DFT results

Task: estimate the PBEsol (partly with r2SCAN force constants) + T-matrix and Boltzmann transport result for a Fe dopant on a C site (FeC) in 4H-SiC (4H structure, k-site C replaced by Fe, charge-neutral, relaxed to an off-site interstitial-plus-vacancy-type configuration, average over all directions) (remark: the same calculation in r2SCAN missed its lab check; from a small supercell, whose images affect the defect strongly).
Answer: defect concentration giving Δκ$_{L}$/κ$_{L}$,0 = −10% at 300 K 1.7e+18 cm⁻³ and defect concentration giving Δκ$_{L}$/κ$_{L}$,0 = −50% at 300 K 3.1e+19 cm⁻³